DFT results

formula & symmetry & system & functional & result \\
\hline
InSn$_{2}$N & R$\bar{3}$m, rhombohedral & - & HSE06 hybrid DFT & average volume per atom 20.7 Å³/atom \\
ZnRhLa$_{2}$C & P4/mmm, tetragonal & - & HSE06 hybrid DFT & enthalpy of formation -0.44 eV per atom \\
Sn$_{2}$Rh & Fm$\bar{3}$m, cubic & +1% biaxial strain in the (001) plane & rev-vdW-DF2 & DOS within ~0.2 eV of E$_{F}$ 0.447 states/eV per atom; Fermi-surface average of v$_{F}$ 7.471 10⁵ m/s; energy relative to the unstrained structure 2.000 meV atom⁻¹; half-trace of the in-plane stress tensor (compression negative) 1.361 GPa \\
BiInPt$_{2}$Ti$_{2}$ & I$\bar{4}$2d, tetragonal & - & PET-MAD-S 1.6+D3(BJ) (machine-learned potential) & bulk modulus B 130 GPa \\